According to ensemble Monte Carlo (on r²SCAN's valleys corrected by HSE06), KCu2TaS4 in Ama2 (remark: with couplings borrowed from higher states, still rising where the simulation ends) has a maximum of the electron velocity–field curve of 0.30 10⁷ cm/s.

According to ensemble Monte Carlo (on r²SCAN's valleys corrected by HSE06, with an input set by hand), orthorhombic ZnBa₂As₂ in Ibam, no. 72 (bands: hse06, direction: fastest, kelvin: 300, field: 100, length: 50, screening: 0.025) (remark: with an input chosen by hand) has a maximum of the electron velocity–field curve of 0.40 10⁷ cm/s, an electric field to reach 90% of the maximum electron drift velocity of 47 kV/cm, an electron drift velocity reduction from E_peak to 2E_peak of 16 %, an electron drift velocity under an applied field of 100 kV/cm of 0.38 10⁷ cm/s, an average electron energy at 100 kV/cm of 0.274 eV and an electron v_avg from x = 0 to 50 nm under an applied field of 100 kV/cm of 0.53 10⁷ cm/s.

At the ensemble Monte Carlo (on r²SCAN's valleys corrected by HSE06) level, orthorhombic barium indate in Ima2, no. 46 (remark: still rising where the simulation ends) shows a maximum of the electron velocity–field curve of 2.18 10⁷ cm/s.

At the ensemble Monte Carlo (on r²SCAN's valleys corrected by HSE06) level, Ga3O3(AsO4) in R3m shows a maximum of the electron velocity–field curve of 2.41 10⁷ cm/s, an electric field to reach 90% of the maximum electron drift velocity of 410 kV/cm, a MC-simulated electron mobility μn along the applied field of 160 cm²/Vs, an average electron energy at 300 kV/cm of 0.119 eV, an electron v_avg from x = 0 to 50 nm under an applied field of 300 kV/cm of 1.73 10⁷ cm/s and an electron drift velocity under an applied field of 300 kV/cm of 1.81 10⁷ cm/s.

At the ensemble Monte Carlo (on r²SCAN's valleys corrected by HSE06) level, monoclinic HgCa₂Se₃ in Cc, no. 9 shows a maximum of the electron velocity–field curve of 1.02 10⁷ cm/s, an electric field to reach 90% of the maximum electron drift velocity of 77 kV/cm, a MC-simulated electron mobility μn along the applied field of 150 cm²/Vs, an average electron energy at 100 kV/cm of 0.176 eV, an electron v_avg from x = 0 to 50 nm under an applied field of 100 kV/cm of 1.06 10⁷ cm/s and an electron drift velocity under an applied field of 100 kV/cm of 1.02 10⁷ cm/s.

At the ensemble Monte Carlo (on r²SCAN's valleys corrected by HSE06, with an input set by hand) level, monoclinic CdCa₂Se₃ in Cc, no. 9 (bands: hse06, direction: fastest, kelvin: 300, field: 100, length: 50, alpha: 1.8) (remark: with an input chosen by hand) shows a maximum of the electron velocity–field curve of 1.05 10⁷ cm/s, an electric field to reach 90% of the maximum electron drift velocity of 93 kV/cm, a field strength at which the electron drift velocity vd peaks of 130 kV/cm, an electron drift velocity reduction from E_peak to 2E_peak of 27 %, an electron drift velocity under an applied field of 100 kV/cm of 0.98 10⁷ cm/s and an average electron energy at 100 kV/cm of 0.126 eV.